Simulation summary

- Au$_2$Ag$_7$InSn$_2$ (Amm2, #38), neutral silver on the gold site ($\mathrm{Ag_{Au}}$), 36-atom host supercell, chemical potentials taken from the elemental phases: HSE (remark: doubtful: it includes the strain energy of another functional's geometry) energy of formation 0.11 eV